1. α-cristobalite SiO2(101) with 4.9 single silanols per nm², band of the bend of OH bonded to Hf and Si (one mode per cell) at the reacting site after the step Al-O-H* + HfCl4 → Al-O-HfCl3* + HCl (earlier: AlMe3 monomer binds at O-H and loses Me as CH4, then H2O replaces the grafted group's Me with OH, releasing CH4 (twice)), 1.6 nm² cell: rev-vdW-DF2 (remark: such values missed their lab check in r2SCAN+rVV10; the product may have lower forms) harmonic frequency ω 1174 cm⁻¹
2. bare Ir(111), band of the bend of CH bonded to two C and Ir (mixed with the C-C stretch of CH bonded to two C and Ir; the highest in wavenumber of 5 such; 2 modes per cell) at the reacting site before the step C5H5* + H* → CpH (earlier: CpH dissociates at a bond to H), 1.0 nm² cell: DFT-PBEsol (remark: such values missed their lab check in r2SCAN+rVV10) intensity-weighted centroid of the harmonic frequencies 1335 cm⁻¹
3. Mo(110) with O occupying threefold hollows at half-monolayer coverage, (2×1), band of the rock of CH3 bonded to Si (the highest in wavenumber of 3 such; 3 modes per cell) at the reacting site after the step SiMe3(NMe2) → SiMe3* + NMe2*, slab model with a cell area of 1.1 nm²: rev-vdW-DF2 (remark: such values missed their lab check in r2SCAN+rVV10; the product may have lower forms) intensity-weighted centroid of the harmonic frequencies 829 cm⁻¹
4. zircon-type HfSiO₄, titanium–fluorine defect pair (Ti_Hf–F_O), charge -1, Cs symmetry, local vibrational mode: the only one, mainly a stretch of Si-F, in a phonon gap: HSE06 at r²SCAN's lattice (remark: its lab check passed, but had no case like this) harmonic frequency ω 760 cm⁻¹
5. β-Si3N4(0001) with 6.0 NH2 and 6.0 NH per nm², gain peak (mostly the N-H stretch of hydrogen-bonded NH bonded to two Si) in the infrared difference spectrum (after less before, reacting groups only, field normal to the surface, 20 cm-1 line width) of the step Ru(chd)(CO)3 → Ru(chd)(CO)2* + CO (chd = 1,3-cyclohexadiene), 1.5 nm² cell: r²SCAN+rVV10 (remark: such values missed their lab check in r2SCAN+rVV10; the product may have lower forms) harmonic frequency ω 3510 cm⁻¹
6. (0001)-oriented α-Al₂O₃ with a hydroxylated surface (15.3 bridging OH sites/nm²), band of the Si-O stretch of O bonded to two Al and Si (one mode per cell) at the reacting site after the step O-H* + SiPh(OMe)3 → O-SiPh(OMe)2* + MeOH, slab model with a cell area of 1.4 nm²: rev-vdW-DF2 (remark: such values missed their lab check in r2SCAN+rVV10; the product may have lower forms) harmonic frequency ω 940 cm⁻¹
7. a-InGaZnO₄ (6.9 OH/nm²), band of the symmetric C-H stretch of CH3 bonded to Si (2 modes per cell) at the reacting site before the step O-H* + O-SiMe2(NMe2)* → (O)2SiMe2* + HNMe2 (earlier: SiMe2(NMe2)2 binds at O-H and loses NMe2 as HNMe2), slab model with a cell area of 1.2 nm²: r²SCAN+rVV10 (remark: such values missed their lab check in r2SCAN+rVV10; one small patch, and a learned potential made the glass) intensity-weighted centroid of the harmonic frequencies 3001 cm⁻¹, Morse-corrected vibrational frequency 2874 cm⁻¹, harmonic band position after H → D exchange 2157 cm⁻¹
8. bare Ru(0001), gain peak (mostly the antisymmetric deformation of CH3 bonded to C; the higher in wavenumber of 2 such) in the infrared difference spectrum (after less before, reacting groups only, field normal to the surface, 20 cm-1 line width) of the step SiH3(NiPr2) → SiH3* + NiPr2*, 1.0 nm² cell: r²SCAN+rVV10 (remark: such values missed their lab check in r2SCAN+rVV10; the product may have lower forms) harmonic frequency ω 1485 cm⁻¹
9. otherwise H-covered Si(110), gain peak (mostly the symmetric Ge-H stretch of GeH3 bonded to Ge) in the infrared difference spectrum (after less before, reacting groups only, field normal to the surface, 20 cm-1 line width) of the step GeH4(g) → GeH3* + H* (at two bonded surface atoms (bare Ge and bare Ge)), 1.3 nm² cell: r²SCAN+rVV10 (remark: the product may have lower forms) harmonic frequency ω 2113 cm⁻¹
10. (NH₂ + H)/AlN(101̄0) at full coverage (one NH₂ atop each surface Al, one H atop each surface N), band of the free N-H stretch of hydrogen-bonded NH2 bonded to Al (one mode per cell) at the reacting site before the step N-H* + N-Hf(NH2)3* → (N)2Hf(NH2)2* + NH3 (earlier: HfCl4 binds at N-H and loses Cl as HCl, then NH3 replaces the grafted group's Cl with NH2, releasing HCl (three times)), slab model with a cell area of 0.9 nm²: DFT-PBEsol (remark: another conformer than in r2SCAN+rVV10) harmonic frequency ω 3491 cm⁻¹
11. monoclinic HfO₂, tin–sulfur defect pair (Sn_Hf–S_O), charge +4, at a 3-fold site of O, C1 symmetry, local vibrational mode: the highest of 2, mainly a stretch of O-S: PBEsol at r²SCAN's lattice (remark: its lab check passed, but had no case like this) harmonic frequency ω 957 cm⁻¹